Computed values

Ni(CH2CHCH2)2 adsorbed on the Si-terminated NiSi2(111) surface pre-covered by 7.8 Cl nm⁻² (A = 1.15 nm²) was studied in r²SCAN+rVV10//rev-vdW-DF2 (remark: a rough estimate, and no saddle; the path's top lies elsewhere), where its molecular penetration barrier of the covering layer, gas-phase reference equals 1.57 eV.

Pt(CH2CHCH2)2 adsorbate on the Si-terminated (011) surface of PtSi (axis setting b < a < c) precovered with 5.7 I atoms per nm² (A = 1.58 nm²) was studied in RPBE//rev-vdW-DF2 (remark: a rough estimate, and no saddle), where its molecular penetration barrier of the covering layer, gas-phase reference equals 2.94 eV.

Within rev-vdW-DF2, TaI5 adsorbed on the Si-terminated (10-12) face of TaSi2 after preadsorption of 3.9 N(CH3)2 species per nm² (A = 1.53 nm²) (remark: a rough estimate, and no saddle) is found to have a molecular penetration barrier of the covering layer, gas-phase reference of 1.43 eV.

Al(CH3)3 adsorbed on Al-terminated Al3Ta(110) precovered with 8.6 CH3O per nm² (1.4 nm² cell) was studied in r²SCAN+rVV10//rev-vdW-DF2 (remark: the layer has a lower arrangement that the search missed; a rough estimate, and no saddle; the path's top lies elsewhere), where its molecular penetration barrier of the covering layer, gas-phase reference equals 2.12 eV.

Within rev-vdW-DF2, Ti(N(CH3)2)2Cl2 adsorbed on Al-terminated γ-TiAl(110) precovered with 7.3 CH3 per nm² (A = 1.37 nm²) (remark: a rough estimate, and no saddle; the path's top lies elsewhere) is found to have a molecular penetration barrier of the covering layer, gas-phase reference of 1.21 eV.

MoO2Br2 on the Si-terminated tetragonal MoSi2(112) surface at an initial Br coverage of 6.5 atoms/nm² (A = 1.24 nm²) was studied in RPBE//rev-vdW-DF2 (remark: the layer has a lower arrangement that the search missed; a rough estimate, and no saddle), where its molecular penetration barrier of the covering layer, gas-phase reference equals 1.14 eV.